DFT results

Crystal	Space group	Case	Method	Remark	Result	experiment
La2ScTiO6	P4/mmm	-	DFT (PBE)	-	density of states within about 0.2 eV of the Fermi level 0.411 states/eV per atom	-
ordered Zr0.5Ti0.5Si2	F222, orthorhombic	-	optB86b-vdW	-	density of states within about 0.2 eV of the Fermi level 0.358 states/eV per atom	-
ordered KIn1.5Ga1.5	R3m, rhombohedral	-	DFT (PBEsol)	doubtful	density of states within about 0.2 eV of the Fermi level 0.265 states/eV per atom	-
LiLu2Pt	Fm-3m, cubic	lattice fixed to that of LiSc2Pt	r2SCAN meta-GGA	-	density of states within about 0.2 eV of the Fermi level 0.562 states/eV per atom; mean Fermi velocity 3.323 10⁵ m/s	-
beta-Sn	I41/amd	-	DFT (PBE)	-	density of states within about 0.2 eV of the Fermi level 0.506 states/eV per atom; mean Fermi velocity 12.40 10⁵ m/s	-
TaWCN	Pmm2, orthorhombic	under uniaxial strain of +3% in the [001] direction	WC	-	density of states within about 0.2 eV of the Fermi level 0.099 states/eV per atom	-
CrFeB8	P2/m, monoclinic	+1.2% equibiaxial strain in (001)	LAK	doubtful: the average over energy may be far from the value at the Fermi level itself, and can even change the other way	density of states within about 0.2 eV of the Fermi level 0.090 states/eV per atom	-
LiSi2	I4/mcm, tetragonal	-	optB86b-vdW	-	density of states within about 0.2 eV of the Fermi level 0.326 states/eV per atom	-
awaruite (Ni3Fe)	-	-	DFT-LDA	-	density of states within about 0.2 eV of the Fermi level 0.780 states/eV per atom; mean Fermi velocity 2.776 10⁵ m/s; spin polarisation near the Fermi level -59.57 %; largest spin moment on one atom 2.701 μB	ordered moment 3.1 μB (single crystal, for Fe, 300 K, atomically ordered, neutron scattering)
Hf2TaS3Se3	P3m1, trigonal	-	r²SCAN+rVV10	-	density of states within about 0.2 eV of the Fermi level 0.277 states/eV per atom	-
Zr2Rh4AlSb	R-3m, rhombohedral	-	DFT (PBE)	-	density of states within about 0.2 eV of the Fermi level 0.414 states/eV per atom	-
ZrSi (zirconium monosilicide)	P6_3/mmc, hexagonal	-	DFT (PBE)	doubtful	density of states within about 0.2 eV of the Fermi level 0.198 states/eV per atom	-
Fe2AlB2 MAB phase	-	-	DFT (PBE)	doubtful	density of states within about 0.2 eV of the Fermi level 0.388 states/eV per atom; spin polarisation near the Fermi level -5.68 %	-
face-centered cubic gold	-	-	DFT (PBE)	-	density of states within about 0.2 eV of the Fermi level 0.294 states/eV per atom; mean Fermi velocity 13.14 10⁵ m/s; shear modulus (Hill average) 18.70 GPa; Young's modulus (Hill average) 53.75 GPa; elastic constant C11 157.5 GPa; elastic constant C12 135.7 GPa	shear modulus 28.5 GPa (polycrystal, hard drawn), Young's modulus 80 GPa, C11 192.3 GPa (fcc, 300 K), C12 157 GPa (single crystal, 298 K, adiabatic)
SnS2 (tin disulfide)	Fm-3m, cubic	-	DFT (PBEsol)	-	density of states within about 0.2 eV of the Fermi level 0.940 states/eV per atom	-
LiTi3Se6	P-3m1, trigonal	-1.2% equibiaxial strain in (0001)	PBE+D3(BJ)	-	density of states within about 0.2 eV of the Fermi level 0.407 states/eV per atom; energy relative to the unstrained cell 2.711 meV/atom; mean in-plane stress, positive in tension -1.779 GPa	-
WMo	Cmmm	+1.6% biaxial strain in the (100) plane	DFT (PBEsol)	-	density of states within about 0.2 eV of the Fermi level 0.555 states/eV per atom; mean Fermi velocity 7.554 10⁵ m/s; mean in-plane stress, positive in tension 8.416 GPa	-
Al3AsS3	R3m, rhombohedral	-	r2SCAN meta-GGA	doubtful	density of states within about 0.2 eV of the Fermi level 0.467 states/eV per atom	-
Ni6SbSe2	I4mm, tetragonal	-	r2SCAN meta-GGA	-	density of states within about 0.2 eV of the Fermi level 0.745 states/eV per atom	-
ordered NiGe0.25Si0.75	R3, rhombohedral	under uniaxial strain of +2.4% in the [1-100] direction	DFT (PBE)	-	density of states within about 0.2 eV of the Fermi level 0.340 states/eV per atom; energy relative to the unstrained cell 2.344 meV/atom; uniaxial stress, positive in tension 2.489 GPa	-
TiMoC2	R-3m, rhombohedral	under uniaxial strain of +2.4% in the [0001] direction	WC	-	density of states within about 0.2 eV of the Fermi level 0.336 states/eV per atom; mean Fermi velocity 5.061 10⁵ m/s	-
Co6TaGeSi	P-6, hexagonal	spin-polarized, FM	DFT (PBE)	-	density of states within about 0.2 eV of the Fermi level 1.089 states/eV per atom; spin polarisation near the Fermi level -29.48 %; largest spin moment on one atom 0.615 μB	-
GaInNSb	R3m, rhombohedral	-	rev-vdW-DF2	-	density of states within about 0.2 eV of the Fermi level 0.220 states/eV per atom	-
VSi	Fm-3m, cubic	-	DFT (PBEsol)	-	density of states within about 0.2 eV of the Fermi level 0.962 states/eV per atom; mean Fermi velocity 3.623 10⁵ m/s; elastic constant C11 340.6 GPa; elastic constant C12 55.75 GPa; elastic constant C44 -5.95 GPa	-
C54 titanium disilicide	-	under 4.5 GPa	PW91	-	density of states within about 0.2 eV of the Fermi level 0.366 states/eV per atom	-
rock-salt VC	Fm-3m	at 5 GPa	DFT-LDA	-	density of states within about 0.2 eV of the Fermi level 0.520 states/eV per atom; mean Fermi velocity 4.948 10⁵ m/s	-
MnNiB2P2	P1, triclinic	lattice fixed to that of MnIrB2P2	DFT (PBEsol)	-	density of states within about 0.2 eV of the Fermi level 0.469 states/eV per atom; spin polarisation near the Fermi level -27.00 %; largest spin moment on one atom 2.385 μB	-
Mg4PbP2As2	P4/mmm, tetragonal	-	r2SCAN meta-GGA	-	density of states within about 0.2 eV of the Fermi level 0.628 states/eV per atom	-
EuRh2As2	I4/mmm, tetragonal	-	PW91	doubtful	density of states within about 0.2 eV of the Fermi level 0.878 states/eV per atom; spin polarisation near the Fermi level 27.71 %	-
TiPtSiGe	Pmn2_1, orthorhombic	under uniaxial strain of +2% in the [100] direction	DFT (PBEsol)	doubtful: the average over energy may be far from the value at the Fermi level itself, and can even change the other way	density of states within about 0.2 eV of the Fermi level 0.398 states/eV per atom	-
Rh2Sb	Fm-3m, cubic	-	r2SCAN meta-GGA	-	density of states within about 0.2 eV of the Fermi level 0.403 states/eV per atom; mean Fermi velocity 7.325 10⁵ m/s; shear modulus (Hill average) 56.69 GPa; Young's modulus (Hill average) 153.7 GPa; elastic constant C11 265.2 GPa; elastic constant C12 132.6 GPa	-
PbSiGe2	P-4m2, tetragonal	-	r²SCAN+SOC	doubtful	density of states within about 0.2 eV of the Fermi level 0.076 states/eV per atom	-